CsPaN2 (No. 166) was studied in r2SCAN shifted to the HSE06 gap + SOC, where its static refractive index n(0) equals 2.45, its high-frequency dielectric constant ε_∞ equals 5.98, its refractive index at 589 nm equals 2.61, its long-wavelength Δn equals 0.239, its birefringence value (Δn) at λ = 589 nm equals 0.285 and its direct absorption edge (α = 1 μm⁻¹) equals 2.74 eV.
Within r2SCAN+rVV10 shifted to the HSE06 gap, Tl2NdTbS4 (No. 10) is found to have a static refractive index n(0) of 2.58, a high-frequency dielectric constant ε_∞ of 6.68, a refractive index at 589 nm of 2.77, a long-wavelength Δn of 0.050, a birefringence value (Δn) at λ = 589 nm of 0.065 and a direct absorption edge (α = 1 μm⁻¹) of 3.04 eV.